Calculated properties

## oxygen on Al_ML/Ir(111)
the mean of r2SCAN and BEEF-vdW results
adsorption energy E_ads of O at 1/4 monolayer: -4.90 eV
perpendicular O–substrate stretch at θ = 1/4 ML: 482 cm-1
energy change ΔE for reversing the order of the top two layers beneath an oxygen adlayer: 1.3 eV per atom

## In_Si at the a-Ti0.33(Si,Ge)0.67/Si0.5Ge0.5 contact (sample 4, plane 3, site 1, neighbours: 3 Ge, 1 Si)
DFT (r2SCAN) results
dopant-induced volume change: 3.64 Å³
residual ΔE after dopant removal: 0.00079 eV
residual volume change after dopant removal (absolute value): 0.15 Å³